Computed values

* Ba4Ge2Te5Se3 (space group P1): r2SCAN+rVV10 B0 29 GPa